Simulation summary

Task: estimate the r2SCAN+U result for Cs2BaPu3O12 in P-1.
Answer: cell volume per atom 18.1 Å³ per atom

Task: estimate the HSE result for Fe-langasite Sr3Fe3NbSi2O14.
Answer: calculated energy band gap 4.07 eV

Q: What does r²SCAN give for Cu2HfTeSeS in C2/m, #12?
A: The effective hole mass parallel to b is 0.11 m₀, the valence-band hole effective mass at an angle of 4° to c is 0.57 m₀ and the mh* (4° from a*) is 3.8 m₀.

Task: estimate the r²SCAN result for BiZnO3 in R3, #146.
Answer: Bi 6s orbital occupancy per atom 1.4, VBM-referenced center of mass of the occupied Bi 6s partial DOS -9.12 eV, Bi 6p orbital occupancy per atom 1.2, VBM-referenced center of mass of the occupied Bi 6p partial DOS -4.52 eV, Zn 3d orbital occupancy per atom 9.9 and VBM-referenced center of mass of the occupied Zn 3d partial DOS -5.07 eV

Task: estimate the r²SCAN result for Sc4Pt3Ge in R-3m, #166.
Answer: 3d-projected local density of states at the Fermi level per eV per scandium atom 0.65, 5d-projected local density of states at the Fermi level per eV per platinum atom 0.24, 4s-projected local density of states at the Fermi level per eV per germanium atom 0.034 and 4p-projected local density of states at the Fermi level per eV per germanium atom 0.27

Task: estimate the r2SCAN+U result for YCu3Pt4O12 in Im-3, #204.
Answer: DOS at EF 0.28 per eV per atom

Task: estimate the r2SCAN+U result for SrAg2MnV2O8 in C2/c, #15.
Answer: B/G 2.70, compressional wave velocity 4.10 km/s, shear wave velocity 2.04 km/s, average elastic wave velocity vm 2.29 km/s, Debye temperature (ΘD) 286 K and κph,min 0.80 W/(m·K)

Q: What does r2SCAN+U give for Cs3UBr6 in P21/c, #14?
A: The calculated energy band gap is 2.59 eV.

Task: estimate the r²SCAN result for Pd3AgAu3 in P63/m, #176.
Answer: cell volume per atom 16.4 Å³ per atom

Task: estimate the r²SCAN result for Cs3NaTc2O8 in C2/m, #12.
Answer: Vzz at the Na nucleus -0.36 ×10²¹ V/m², EFG asymmetry (Na) 0.28, Na quadrupolar coupling magnitude 0.901 MHz, highest ν_NQR(Na) 0.457 MHz, Vzz at the Tc nucleus -10.9 ×10²¹ V/m² and EFG asymmetry (Tc) 0.11

Q: What does r²SCAN give for Sr2MgZn2 in P4/mbm, #127?
A: The ratio of absorption cross-section to particle volume for a small sphere suspended in water at wavelengths of 400 to 700 nm is 34 μm²/μm³ and the ratio of absorption cross-section to particle volume for a small sphere suspended in water at wavelengths of 700 to 1350 nm is 5.3 μm²/μm³.

Task: estimate the r²SCAN result for MgAl3 in P63/mmc, #194.
Answer: Al–Al nearest-neighbor distance 2.81 Å and nearest-neighbour bond length d(Mg–Al) 2.91 Å